Simulation summary

We ran r²SCAN on MoLa2O6 in I41/acd, tetragonal and found that its (s11 + s12) at T = 0 K is 6.30 1/TPa, its elastic compliance S13 at 0 K is -2.50 1/TPa and its elastic compliance S33 at 0 K is 7.31 1/TPa. We ran r²SCAN on magnesium orthogermanate in Pnma, orthorhombic and found that its elastic compliance S11 at 0 K is 6.13 1/TPa, its elastic compliance S22 at 0 K is 5.32 1/TPa, its elastic compliance S33 at 0 K is 3.50 1/TPa, its elastic compliance S12 at 0 K is -1.55 1/TPa, its elastic compliance S13 at 0 K is -0.90 1/TPa and its elastic compliance S23 at 0 K is -0.73 1/TPa. We ran r²SCAN on rhombohedral perovskite CuLaO3 and found that its (s11 + s12) at T = 0 K is 3.37 1/TPa, its elastic compliance S13 at 0 K is -1.33 1/TPa and its elastic compliance S33 at 0 K is 4.47 1/TPa. When CdAs2 in I4122 is calculated with r2SCAN+rVV10, the (s11 + s12) at T = 0 K is 14.9 1/TPa, the elastic compliance S13 at 0 K is -5.73 1/TPa and the elastic compliance S33 at 0 K is 14.9 1/TPa. We ran r2SCAN+U on Cr2BaO4 in Pmmn, orthorhombic and found that its elastic compliance S11 at 0 K is 5.23 1/TPa, its elastic compliance S22 at 0 K is 4.07 1/TPa, its elastic compliance S33 at 0 K is 4.85 1/TPa, its elastic compliance S12 at 0 K is -0.76 1/TPa, its elastic compliance S13 at 0 K is -1.49 1/TPa and its elastic compliance S23 at 0 K is -0.85 1/TPa. We ran r²SCAN on WC-type ruthenium monoboride and found that its (s11 + s12) at T = 0 K is 1.52 1/TPa, its elastic compliance S13 at 0 K is -0.34 1/TPa and its elastic compliance S33 at 0 K is 1.50 1/TPa. We ran r2SCAN+rVV10 on 3R-moly disulfide in R3m, rhombohedral and found that its (s11 + s12) at T = 0 K is 3.51 1/TPa, its elastic compliance S13 at 0 K is -1.04 1/TPa and its elastic compliance S33 at 0 K is 24.2 1/TPa. When GaTi2N in P63/mmc, hexagonal is calculated with r²SCAN, the (s11 + s12) at T = 0 K is 3.01 1/TPa, the elastic compliance S13 at 0 K is -1.01 1/TPa and the elastic compliance S33 at 0 K is 3.99 1/TPa. We ran r²SCAN on GeSi3 in P-4m2 and found that its (s11 + s12) at T = 0 K is 5.78 1/TPa, its elastic compliance S13 at 0 K is -2.06 1/TPa and its elastic compliance S33 at 0 K is 7.88 1/TPa. When MAX-phase AlTi2N is calculated with r²SCAN, the (s11 + s12) at T = 0 K is 2.85 1/TPa, the elastic compliance S13 at 0 K is -0.82 1/TPa and the elastic compliance S33 at 0 K is 3.72 1/TPa. When Sb4Te3 in R-3m, rhombohedral is calculated with r2SCAN+rVV10, the (s11 + s12) at T = 0 K is 13.9 1/TPa, the elastic compliance S13 at 0 K is -9.86 1/TPa and the elastic compliance S33 at 0 K is 44.2 1/TPa. When stannite copper cadmium tin sulphide in I-42m, tetragonal is calculated with r²SCAN, the (s11 + s12) at T = 0 K is 13.5 1/TPa, the elastic compliance S13 at 0 K is -8.99 1/TPa and the elastic compliance S33 at 0 K is 23.3 1/TPa. When aluminium tetraoxycarbide in Cmc21, orthorhombic is calculated with r²SCAN, the elastic compliance S11 at 0 K is 4.38 1/TPa, the elastic compliance S22 at 0 K is 7.65 1/TPa, the elastic compliance S33 at 0 K is 6.09 1/TPa, the elastic compliance S12 at 0 K is -1.76 1/TPa, the elastic compliance S13 at 0 K is -1.29 1/TPa and the elastic compliance S23 at 0 K is -2.21 1/TPa. When In2GeSe in I-42d, tetragonal is calculated with r2SCAN+rVV10, the (s11 + s12) at T = 0 K is 15.8 1/TPa, the elastic compliance S13 at 0 K is -8.88 1/TPa and the elastic compliance S33 at 0 K is 24.0 1/TPa. When θ-copper dialuminide in I4/mcm, tetragonal is calculated with r²SCAN, the (s11 + s12) at T = 0 K is 4.45 1/TPa, the elastic compliance S13 at 0 K is -1.48 1/TPa and the elastic compliance S33 at 0 K is 6.05 1/TPa. When 1T-hafnium(IV) telluride is calculated with r2SCAN+rVV10, the (s11 + s12) at T = 0 K is 11.0 1/TPa, the elastic compliance S13 at 0 K is -3.21 1/TPa and the elastic compliance S33 at 0 K is 32.4 1/TPa. When Ni2MgO4 in I41/a, tetragonal is calculated with r2SCAN+U, the (s11 + s12) at T = 0 K is 6.41 1/TPa, the elastic compliance S13 at 0 K is -4.21 1/TPa and the elastic compliance S33 at 0 K is 9.89 1/TPa. We ran r²SCAN on CaCo2Si2 in I4/mmm and found that its (s11 + s12) at T = 0 K is 3.75 1/TPa, its elastic compliance S13 at 0 K is -1.50 1/TPa and its elastic compliance S33 at 0 K is 7.34 1/TPa. When Ti5Al2C3 in R-3m is calculated with r²SCAN, the (s11 + s12) at T = 0 K is 2.56 1/TPa, the elastic compliance S13 at 0 K is -0.55 1/TPa and the elastic compliance S33 at 0 K is 3.58 1/TPa. We ran r²SCAN on epsilon-Ti2N in P42/mnm and found that its (s11 + s12) at T = 0 K is 2.18 1/TPa, its elastic compliance S13 at 0 K is -0.52 1/TPa and its elastic compliance S33 at 0 K is 2.46 1/TPa. When black phosphorus (P) is calculated with r2SCAN+rVV10, the elastic compliance S11 at 0 K is 5.67 1/TPa, the elastic compliance S22 at 0 K is 21.6 1/TPa, the elastic compliance S33 at 0 K is 20.2 1/TPa, the elastic compliance S12 at 0 K is -0.89 1/TPa, the elastic compliance S13 at 0 K is -4.00 1/TPa and the elastic compliance S23 at 0 K is 1.56 1/TPa. When chalcopyrite copper indium disulfide is calculated with r²SCAN, the (s11 + s12) at T = 0 K is 13.8 1/TPa, the elastic compliance S13 at 0 K is -9.06 1/TPa and the elastic compliance S33 at 0 K is 22.5 1/TPa. We ran r²SCAN on trivanadium tetrasulfide in P63/m, hexagonal and found that its (s11 + s12) at T = 0 K is 8.96 1/TPa, its elastic compliance S13 at 0 K is -2.42 1/TPa and its elastic compliance S33 at 0 K is 9.71 1/TPa. We ran r²SCAN on CrB-type niobium monoboride and found that its elastic compliance S11 at 0 K is 2.37 1/TPa, its elastic compliance S22 at 0 K is 2.06 1/TPa, its elastic compliance S33 at 0 K is 2.11 1/TPa, its elastic compliance S12 at 0 K is -0.47 1/TPa, its elastic compliance S13 at 0 K is -0.61 1/TPa and its elastic compliance S23 at 0 K is -0.31 1/TPa. When NiNbB2 in Pnma, orthorhombic is calculated with r²SCAN, the elastic compliance S11 at 0 K is 2.46 1/TPa, the elastic compliance S22 at 0 K is 2.65 1/TPa, the elastic compliance S33 at 0 K is 2.13 1/TPa, the elastic compliance S12 at 0 K is -0.90 1/TPa, the elastic compliance S13 at 0 K is -0.28 1/TPa and the elastic compliance S23 at 0 K is -0.63 1/TPa. We ran r²SCAN on V2La3N6 in I4/mmm, tetragonal and found that its (s11 + s12) at T = 0 K is 2.82 1/TPa, its elastic compliance S13 at 0 K is -0.87 1/TPa and its elastic compliance S33 at 0 K is 4.14 1/TPa. We ran r2SCAN+U on ZrWO4 in I41/amd and found that its (s11 + s12) at T = 0 K is 1.59 1/TPa, its elastic compliance S13 at 0 K is -0.36 1/TPa and its elastic compliance S33 at 0 K is 1.94 1/TPa. When perovskite YGaO3 in Pnma is calculated with r²SCAN, the elastic compliance S11 at 0 K is 4.72 1/TPa, the elastic compliance S22 at 0 K is 5.09 1/TPa, the elastic compliance S33 at 0 K is 4.31 1/TPa, the elastic compliance S12 at 0 K is -1.83 1/TPa, the elastic compliance S13 at 0 K is -1.27 1/TPa and the elastic compliance S23 at 0 K is -1.39 1/TPa. When ScTe in P63/mmc is calculated with r²SCAN, the (s11 + s12) at T = 0 K is 11.9 1/TPa, the elastic compliance S13 at 0 K is -6.31 1/TPa and the elastic compliance S33 at 0 K is 16.5 1/TPa. When KZn2BO3Cl2 in R32, rhombohedral is calculated with r²SCAN, the (s11 + s12) at T = 0 K is 9.27 1/TPa, the elastic compliance S13 at 0 K is -6.17 1/TPa and the elastic compliance S33 at 0 K is 44.2 1/TPa. We ran r²SCAN on AlB2-type MnB2 in P6/mmm and found that its (s11 + s12) at T = 0 K is 1.61 1/TPa, its elastic compliance S13 at 0 K is -0.30 1/TPa and its elastic compliance S33 at 0 K is 3.63 1/TPa. When boron carbide (B13C2) is calculated with r²SCAN, the (s11 + s12) at T = 0 K is 1.64 1/TPa, the elastic compliance S13 at 0 K is -0.26 1/TPa and the elastic compliance S33 at 0 K is 2.27 1/TPa.